Computed values

CuPtCo₄ (space group Pmm2, orthorhombic) by EAM (force field) -> lowest q = 0 optical phonon frequency ν_opt (minus sign if imaginary) 62.38 cm-1